Calculated properties

Pt in place of Ti at the interface of TiSi(001) on Si(111) (1.95×10¹⁴ per cm²) was studied in HSE06 (remark: another sort of site lies lower; an idealized interface; the same calculation in r2SCAN failed its lab check), where its change in n-type Schottky barrier height (doped − undoped) equals 0.45 eV.
Pt in place of Ti at the interface of C54-TiSi2(311) on Si(111) (1.3×10¹⁴ per cm²) was studied in HSE06 (remark: another sort of site lies lower; an idealized interface; the same calculation in r2SCAN failed its lab check), where its change in n-type Schottky barrier height (doped − undoped) equals 0.03 eV.
C_Si substitutional impurity at the IrSi(001)∥Si(111) interface (1.3×10¹⁴ atoms/cm²) was studied in r2SCAN (remark: another sort of site lies lower; an idealized interface; this method failed its lab check), where its change in n-type Schottky barrier height (doped − undoped) equals 0.00 eV.
Within r2SCAN, W_Ni at the NiSi(100)/Si(111) interface (1.3×10¹⁴ atoms/cm²) (remark: an idealized interface; this method failed its lab check) is found to have a change in n-type Schottky barrier height (doped − undoped) of -0.01 eV.
In_Si substitutional impurity at the MoSi2(110)∥Si(111) interface (1.95×10¹⁴ atoms/cm²) was studied in r2SCAN (remark: an idealized interface; this method failed its lab check), where its change in n-type Schottky barrier height (doped − undoped) equals -0.01 eV.
Within HSE06, Sn substituting for Ga at the Pt(110)/β-Ga2O3(100) interface (1.89×10¹⁴ atoms/cm²) (remark: a lone dopant may differ; an idealized interface; the same calculation in r2SCAN failed its lab check on Si and Ge) is found to have a change in n-type Schottky barrier height (doped − undoped) of -0.20 eV.
Within r2SCAN, Te in place of Si at the interface of Ti5Si3(10-11) on Si(001) (0.56×10¹⁴ per cm²) (remark: an idealized interface; this method failed its lab check) is found to have a change in n-type Schottky barrier height (doped − undoped) of -0.01 eV.
bismuth replacing silicon at the interface of C54 TiSi2(010) on Si(001) (1.35×10¹⁴ atoms/cm²) was studied in r2SCAN (remark: an idealized interface; this method failed its lab check), where its change in n-type Schottky barrier height (doped − undoped) equals -0.09 eV.